First-principles data

[PBEsol] Sr2RuSnO6 (space group I4/m): DOS within ~0.4 eV of E_F = 0.358 states/eV per atom, electron spin polarization in an energy window around E_F = -82.91 %, highest spin moment of any atom = 1.055 Bohr magnetons
[PBE] polar orthorhombic zirconium oxide, -2.4% equibiaxial strain in (100): hole effective mass (harmonic mean over directions) = 1.717 m₀, E(ε) − E(0) = 16.85 meV per atom, ⟨σ_∥⟩ (tension positive) = -9.449 GPa
[MACE-MPA-0 (machine-learned potential)] MnPdPtNi₉ (space group P4mm, No. 99): single-crystal elastic constant C44 = 121.6 GPa, ν_VRH = 0.298, v_L (polycrystal) = 5.547 km s⁻¹, S-wave velocity of the polycrystalline material = 2.976 km s⁻¹, Debye temperature derived from elastic moduli = 432.9 K
[LDA] Ga₃PAsSb (space group P3m1, No. 156), in the Al₃PAsSb lattice: mean NN distance = 2.432 Å, average of the 4 shortest interatomic distances from the Ga site = 2.488 Å
[PBEsol] SiGe (space group P6₃mc, No. 186), -1.5% equibiaxial strain in (0001): unit-cell parameter a = 3.861 Å, cell parameter along the c axis = 12.95 Å, density = 4.001 g/cm³, mean NN distance = 2.378 Å, minimum first-shell coordination distance d_min of Si = 2.357 Å, longest Si bond length in the first coordination shell = 2.416 Å
[r2SCAN] YCoC2 (space group Amm2): DOS within ~0.2 eV of E_F = 0.357 states/eV per atom, mean carrier speed at the Fermi energy = 2.342 10⁵ m/s
[r2SCAN] LiZrS₂ (space group R3m, No. 160) (remark: doubtful: it includes the strain energy of another functional's geometry): enthalpy of formation = -1.72 eV/atom
[r2SCAN] WC-type molybdenum monocarbide, +1% strain applied along the [0001] axis: DOS within ~0.2 eV of E_F = 0.199 states/eV per atom, mean carrier speed at the Fermi energy = 5.647 10⁵ m/s, E(ε) − E(0) = 2.439 meV per atom, uniaxial tensile stress (negative in compression) = 7.999 GPa